Simulation summary

[DFT (PBEsol)] orthorhombic Co3RuSi8 in #69: density of electronic states g(E) within roughly 0.4 eV on either side of the Fermi level = 0.439 states/eV per atom
[BEEF-vdW] monoclinic Pd2US4 in #15, S-site P, 1-in-16 replacement: net spin magnetisation per cell = 7 μB, maximum local spin moment = 2.064 μB
[hybrid DFT (HSE06)] hexagonal Zn2Cu3Mg (10-10) in #194, 3.6 Å slab: computed E_gap = 0.0 eV
[DFT (r2SCAN)] TiSn2S6, sheet: ionization energy = 7.1 eV
[DFT (r2SCAN)] TaW4Ge2Si8 in I4/mmm, Ga substituting for Ge, 12.5% Ga: density of electronic states g(E) within roughly 0.4 eV on either side of the Fermi level = 0.164 states/eV per atom
[DFT (r2SCAN)] Pt2AuGa2 in P4/mbm, (100) surface, 7.4 Å film: surface energy γ = 1.2 J m⁻²
[r²SCAN+SOC] tetragonal Rh2BaGe2 in #139, Ge-site As, x_As = 10%: density of electronic states g(E) within roughly 0.4 eV on either side of the Fermi level = 0.329 states/eV per atom
[DFT (PBEsol)] orthorhombic CrZnScO4 in #74, neutral Zn vacancy, 28-atom cell, chemical potentials of the pure elements: formation enthalpy = 2.9 eV
[hybrid DFT (HSE06)] tetragonal Al4Zn3PdCa2 in #115, neutral Ca vacancy, 30-atom cell, chemical potentials of the pure elements (remark: doubtful: it includes the strain energy of another functional's geometry): formation enthalpy = 3.2 eV
[HSE12s] cubic Cu3MnN in #221: maximum local spin moment = 4.566 μB
[DFT (PBEsol)] ScZrPSe in R3m, neutral P-on-Se antisite, 52-atom cell, from the pure elements: formation enthalpy = 0.5 eV
[hybrid DFT (HSE06)] rhombohedral InZn2La4 in #166: density of electronic states g(E) within roughly 0.4 eV on either side of the Fermi level = 0.841 states/eV per atom